{"formula": "EuCu4P3", "sg": "P4/mmm", "xc": "optPBE-vdW", "heat of formation [eV per atom]": -0.4}
{"formula": "C18H4F4N4S4", "sg": "P-1, No. 2", "xc": "r²SCAN+D3(BJ)", "heat of formation [eV per atom]": -0.2}
{"formula": "Ni5Cu7", "sg": "Cmmm, No. 65", "xc": "BEEF-vdW", "remark": "doubtful: it includes the strain energy of another functional's geometry", "heat of formation [eV per atom]": 0.1}
{"formula": "SrNiCuSi", "sg": "R3m", "xc": "RPA@r²SCAN", "heat of formation [eV per atom]": -0.3}
{"formula": "Zr2PtIr3Si4", "sg": "P-4m2, No. 115", "xc": "SCAN", "remark": "doubtful: it includes the strain energy of another functional's geometry", "heat of formation [eV per atom]": -1.1}
{"formula": "double perovskite La2ZnPtO6", "xc": "hybrid DFT (HSE06)", "remark": "doubtful: it includes the strain energy of another functional's geometry", "heat of formation [eV per atom]": -2.4}
{"formula": "BaPbZr2O6", "sg": "Amm2, No. 38", "xc": "DFT (r2SCAN)", "heat of formation [eV per atom]": -3.2}
{"formula": "TiPbSe", "sg": "P4/nmm, No. 129", "xc": "DFT-PBEsol", "heat of formation [eV per atom]": -0.3}
{"formula": "InGa3N2As2", "sg": "Cmm2, No. 35", "xc": "OFR2", "heat of formation [eV per atom]": -0.2}
{"formula": "MgMn2B2", "sg": "I4/mmm, No. 139", "xc": "MACE-MPA-0 (machine-learned potential)", "heat of formation [eV per atom]": -0.1}
{"formula": "Li3NbS2Se2", "sg": "Cc", "case": "Cc order with 67% unlike pairs", "xc": "DFT (r2SCAN)", "heat of formation [eV per atom]": -1.3}
{"formula": "HfPtSe4", "sg": "P1", "xc": "r²SCAN+D3(BJ)", "heat of formation [eV per atom]": -0.9}
{"formula": "TlGaSTe", "sg": "P3m1, No. 156", "xc": "PET-OMAD-S (machine-learned potential)", "remark": "doubtful: it includes the strain energy of another functional's geometry", "heat of formation [eV per atom]": -0.2}
{"formula": "PdNi6In3Sn2", "sg": "P-3m1", "xc": "SevenNet-l3i5 (machine-learned potential)", "heat of formation [eV per atom]": -0.1}
{"formula": "Zn2CdSnO4", "sg": "Imm2, No. 44", "xc": "SevenNet-0 (machine-learned potential)", "heat of formation [eV per atom]": -1.1}
{"formula": "CrPt9Ag2", "sg": "P4/mmm, No. 123", "case": "in the ferromagnetic phase", "xc": "DFT (r2SCAN)", "remark": "doubtful", "heat of formation [eV per atom]": -0.1}
{"formula": "ordered La3In0.75Al0.25", "sg": "P4/mmm, No. 123", "xc": "SG4", "remark": "doubtful: it includes the strain energy of another functional's geometry", "heat of formation [eV per atom]": -0.3}
{"formula": "Rb2K2AgAuAs2", "sg": "Pm", "xc": "DFT (r2SCAN)", "heat of formation [eV per atom]": -0.6}
{"formula": "Ni3AuSn3", "sg": "Cm, No. 8", "xc": "DFT (r2SCAN)", "remark": "doubtful: it includes the strain energy of another functional's geometry", "heat of formation [eV per atom]": -0.1}
{"formula": "Pb2SnHgTe4", "sg": "P2/m, No. 10", "xc": "MS1", "remark": "doubtful: it includes the strain energy of another functional's geometry", "heat of formation [eV per atom]": -0.2}
{"formula": "Fe2Ni3Ge", "sg": "P-3m1, No. 164", "xc": "DFT (r2SCAN)", "heat of formation [eV per atom]": -0.1}
{"formula": "NpC6", "sg": "P4/mmm, No. 123", "xc": "DFT (r2SCAN)", "remark": "not the ground state; doubtful: it includes the strain energy of another functional's geometry", "heat of formation [eV per atom]": 1.9}
{"formula": "CdHg2S2Se", "sg": "C2, No. 5", "xc": "rev-vdW-DF2", "heat of formation [eV per atom]": -0.3}
{"formula": "AgRh2CoAl4", "sg": "R-3m, No. 166", "xc": "GAM", "heat of formation [eV per atom]": -0.6}